{"compound": "cubic Cu2CoO4 (copper cobalt oxide)", "space_group": "#227", "method": "r2SCAN+U", "maximum local magnetic moment [μ_B]": 2.29, "Js [T]": 0.16, "modulus of the electron spin polarization P(EF) [%]": 13, "magnetic energy difference ΔE = E_other − EFM (lowest-energy other order) [meV per magnetic atom]": -108}
{"compound": "orthorhombic LiVMoO4 (lithium vanadium molybdenum oxide)", "space_group": "#74", "method": "r2SCAN", "maximum local magnetic moment [μ_B]": 1.30, "Js [T]": 0.00, "magnetic energy difference ΔE = E_other − EFM (lowest-energy other order) [meV per magnetic atom]": -80}
{"compound": "HgV2I4", "space_group": "Fd-3m", "method": "r2SCAN+U+rVV10", "maximum local magnetic moment [μ_B]": 2.79, "Js [T]": 0.27, "magnetic energy difference ΔE = E_other − EFM (lowest-energy other order) [meV per magnetic atom]": 12.5}
{"compound": "orthorhombic KCuMn3S4 (potassium copper manganese sulfide)", "space_group": "#46", "method": "PBE", "maximum local magnetic moment [μ_B]": 3.32, "Js [T]": 0.00, "magnetic energy difference ΔE = E_other − EFM (lowest-energy other order) [meV per magnetic atom]": -396}
{"compound": "hexagonal NiHf2Te2 (nickel hafnium telluride)", "space_group": "#194", "method": "r2SCAN+rVV10", "maximum local magnetic moment [μ_B]": 0.14, "Js [T]": 0.07, "modulus of the electron spin polarization P(EF) [%]": 27, "magnetic energy difference ΔE = E_other − EFM (lowest-energy other order) [meV per magnetic atom]": 31}
{"compound": "Ba2VO4", "space_group": "I4/mmm", "method": "HSE06", "maximum local magnetic moment [μ_B]": 0.77, "Js [T]": 0.00, "magnetic energy difference ΔE = E_other − EFM (lowest-energy other order) [meV per magnetic atom]": -45}
{"compound": "cubic CaCoO2 (calcium cobalt oxide)", "space_group": "#227", "method": "r2SCAN+U", "maximum local magnetic moment [μ_B]": 2.65}
{"compound": "tetragonal Mo2FeB2 (molybdenum iron boride)", "space_group": "#127", "method": "PBE", "maximum local magnetic moment [μ_B]": 1.86, "Js [T]": 0.00, "modulus of the electron spin polarization P(EF) [%]": 0.0, "magnetic energy difference ΔE = E_other − EFM (lowest-energy other order) [meV per magnetic atom]": -12}
{"compound": "monoclinic BaCu2Mn2S4 (barium copper manganese sulfide)", "space_group": "#10", "method": "r2SCAN", "maximum local magnetic moment [μ_B]": 3.83, "Js [T]": 0.00, "magnetic energy difference ΔE = E_other − EFM (lowest-energy other order) [meV per magnetic atom]": -337}
{"compound": "rhombohedral TlFeO2 (thallium iron oxide)", "space_group": "#155", "method": "r2SCAN+U", "maximum local magnetic moment [μ_B]": 3.67, "Js [T]": 0.00, "magnetic energy difference ΔE = E_other − EFM (lowest-energy other order) [meV per magnetic atom]": -316}
{"compound": "monoclinic MnCl4 (manganese chloride)", "space_group": "#13", "method": "r2SCAN+rVV10", "maximum local magnetic moment [μ_B]": 2.71, "Js [T]": 0.00, "magnetic energy difference ΔE = E_other − EFM (lowest-energy other order) [meV per magnetic atom]": -4}
{"compound": "orthorhombic EuSO4", "space_group": "#63", "method": "PBE", "maximum local magnetic moment [μ_B]": 6.75, "Js [T]": 0.83, "magnetic energy difference ΔE = E_other − EFM (lowest-energy other order) [meV per magnetic atom]": 0.0}
{"compound": "CsRuO3", "space_group": "Pbcm", "method": "r2SCAN", "maximum local magnetic moment [μ_B]": 1.28, "Js [T]": 0.34}
{"compound": "orthorhombic Sr4MnO5 (strontium manganese oxide)", "space_group": "#47", "method": "PBE", "maximum local magnetic moment [μ_B]": 2.42, "Js [T]": 0.00, "modulus of the electron spin polarization P(EF) [%]": 0.0, "magnetic energy difference ΔE = E_other − EFM (lowest-energy other order) [meV per magnetic atom]": -78}
{"compound": "triclinic AgMnF6 (silver manganese fluoride)", "space_group": "#2", "method": "r2SCAN+rVV10", "remark": "the magnetic order is undecided", "maximum local magnetic moment [μ_B]": 2.37, "Js [T]": 0.24, "magnetic energy difference ΔE = E_other − EFM (lowest-energy other order) [meV per magnetic atom]": 1}
{"compound": "tetragonal Mn8Ir2Pt7Ga2 intermetallic", "space_group": "#107", "method": "r2SCAN", "maximum local magnetic moment [μ_B]": 4.05, "magnetic energy difference ΔE = E_other − EFM (lowest-energy other order) [meV per magnetic atom]": -134.3}
{"compound": "hexagonal KUF4 (potassium uranium fluoride)", "space_group": "#174", "method": "r2SCAN", "maximum local magnetic moment [μ_B]": 2.56, "Js [T]": 0.38, "magnetic energy difference ΔE = E_other − EFM (lowest-energy other order) [meV per magnetic atom]": 1}
{"compound": "monoclinic Sr2EuWO6 (strontium europium tungsten oxide)", "space_group": "#14", "method": "r2SCAN", "maximum local magnetic moment [μ_B]": 6.47, "Js [T]": 0.56, "modulus of the electron spin polarization P(EF) [%]": 100, "magnetic energy difference ΔE = E_other − EFM (lowest-energy other order) [meV per magnetic atom]": 9}
{"compound": "cubic CdCr2Te4 (cadmium chromium telluride)", "space_group": "#227", "method": "r2SCAN", "maximum local magnetic moment [μ_B]": 3.18, "Js [T]": 0.35}
{"compound": "monoclinic Cs2CrS2F4", "space_group": "#12", "method": "r2SCAN+rVV10", "maximum local magnetic moment [μ_B]": 2.23, "Js [T]": 0.00, "magnetic energy difference ΔE = E_other − EFM (lowest-energy other order) [meV per magnetic atom]": -12}
{"compound": "hexagonal GdPdAs (gadolinium palladium arsenide)", "space_group": "#186", "method": "r2SCAN", "maximum local magnetic moment [μ_B]": 7.03, "Js [T]": 1.34, "modulus of the electron spin polarization P(EF) [%]": 77, "magnetic energy difference ΔE = E_other − EFM (lowest-energy other order) [meV per magnetic atom]": 0.0}
{"compound": "orthorhombic NiFe2O4 (nickel iron oxide)", "space_group": "#51", "method": "r2SCAN+U", "maximum local magnetic moment [μ_B]": 3.92, "Js [T]": 0.00, "magnetic energy difference ΔE = E_other − EFM (lowest-energy other order) [meV per magnetic atom]": -173.3, "measured": "NiFe2O4 (Fd-3m): ordered moment 4.73 μB (for Fe, octahedral site, neutron diffraction); NiFe2O4 (spinel, Fd-3m): saturation magnetisation 0.34 T (293 K)"}
{"compound": "orthorhombic Ni2SnSeS3", "space_group": "#38", "method": "r2SCAN", "maximum local magnetic moment [μ_B]": 1.28, "Js [T]": 0.00, "magnetic energy difference ΔE = E_other − EFM (lowest-energy other order) [meV per magnetic atom]": -320}
{"compound": "Hf2Fe3Zn", "space_group": "P63/mmc", "method": "r2SCAN", "maximum local magnetic moment [μ_B]": 2.37, "Js [T]": 0.00, "modulus of the electron spin polarization P(EF) [%]": 0.0, "magnetic energy difference ΔE = E_other − EFM (lowest-energy other order) [meV per magnetic atom]": -37}